{"formula": "ScReSi", "sg": "Pnma, no. 62", "xc": "r2SCAN", "bulk modulus [GPa]": 182}